First-principles data

We ran RPBE on C diffusion along the Σ5(210)[001] symmetric tilt GB in bcc W (remark: the same calculation in r2SCAN missed its lab check) and found that its energy difference between substitutional C and the most stable state of C there is 0.19 eV and its ΔE(C_i) relative to the most stable C state there is 0.00 eV.